First-principles data

ZnSc$_2$GeN$_4$ in #121 / HSE06 hybrid DFT / theoretical band-gap energy 3.35 eV
CBr$_4$N$_2$S$_3$ in #33, at p = 2 GPa / r2SCAN+D4 / theoretical band-gap energy 1.42 eV
CdHg3Mg4S2Se6 in Cm, +2% uniaxial strain along [010] / r2SCAN meta-GGA / theoretical band-gap energy 0.64 eV
Hf$_2$ZrVO$_8$ in #25 / DFT (PBEsol) / theoretical band-gap energy 0.00 eV
In4Hf2SnO12 in P1 / HSE06 hybrid DFT / theoretical band-gap energy 3.74 eV
Ag$_2$PbS$_3$ in #36 / HSE06 hybrid DFT / theoretical band-gap energy 0.26 eV
Pb$_2$As$_2$S$_3$Po$_2$ in #164 / MS0 / theoretical band-gap energy 0.16 eV
C16H10ZnN4O2 in P-1, +2.4% uniaxial strain along [100] / HSE06+D3 / theoretical band-gap energy 3.46 eV
CrRh$_5$ in #65 / PBEsol+DMFT / theoretical band-gap energy 0.00 eV
Pb$_3$Cd$_2$S$_5$ in #139 / HSE06 hybrid DFT / theoretical band-gap energy 1.17 eV
WAs in #62 / HSE06 hybrid DFT / theoretical band-gap energy 0.00 eV
ordered ZnGa$_{0.5}$Al$_{0.5}$ in #51 / HISS / theoretical band-gap energy 0.00 eV
Ba$_2$Cu$_2$Cd$_2$Te$_5$ in #1, P1-type order, 59% pairs of dissimilar atoms / HISS / theoretical band-gap energy 1.70 eV
Au2Al in P63/mmc / r2SCAN meta-GGA / theoretical band-gap energy 0.00 eV [expt.: Au2Al (phase not stated): band gap = 0 eV (metallic, no gap)]
RbAlI$_4$O$_{12}$ in #5 / HSE06 hybrid DFT / theoretical band-gap energy 4.81 eV
ordered Sn$_{0.1875}$Ge$_{0.75}$Si$_{0.0625}$ in #160, biaxial ε$_∥$ = -1.6%, (0001) plane / vdW-DF / theoretical band-gap energy 0.00 eV
W3Se2Te4 in P-6m2 / r2SCAN+SOC / theoretical band-gap energy 0.16 eV
ordered Mg$_{0.4}$Zn$_{0.6}$S$_{0.4}$Te$_{0.6}$ in #160, -3% axial strain in the [1$\bar{1}$00] direction / HSE06 hybrid DFT / theoretical band-gap energy 1.48 eV
Mo3Co3Ru2 in Pmm2 / MN15-L / theoretical band-gap energy 0.00 eV
MgAu$_2$F$_{12}$ in #115 / B3LYP / theoretical band-gap energy 3.54 eV
kesterite-type Cu$_2$ZnSnS$_4$ / HSE06 hybrid DFT / theoretical band-gap energy 1.35 eV
HfNi$_6$Ge$_6$ in #191 / optB88-vdW / theoretical band-gap energy 0.00 eV
W$_2$Fe$_3$Sb in #194 / GAM / theoretical band-gap energy 0.00 eV
BaLiBi in P63/mmc / TASK / theoretical band-gap energy 1.64 eV
Al$_3$Mo$_2$Cu in #123, biaxially strained by +2% in the (001) plane, cell otherwise fixed / HSE06 hybrid DFT / theoretical band-gap energy 0.00 eV
rock salt InP, at p = 1 GPa / r2SCAN meta-GGA / theoretical band-gap energy 0.00 eV [expt.: InP (F-43m): band gap = 1.3 eV (p-type)]
Mg$_2$NbSb$_3$ in #63 / DFT (PBEsol) / theoretical band-gap energy 0.00 eV
ZnSnGePAs in #1, biaxial ε$_∥$ = -1%, (001) plane / DFT-LDA / theoretical band-gap energy 0.00 eV
Nb6GaGe in Pm-3 / DFT-LDA / theoretical band-gap energy 0.00 eV
YCl$_3$ in #59 / HSE06 hybrid DFT / theoretical band-gap energy 5.15 eV
rock salt CaO in #225, +1.2% axial strain in the [110] direction / r2SCAN meta-GGA / theoretical band-gap energy 4.16 eV [expt.: unstrained CaO (Fm-3m): band gap = 6.9 eV (direct, from optical data)]
W$_2$RuPt in #123 / r2SCAN-L / theoretical band-gap energy 0.00 eV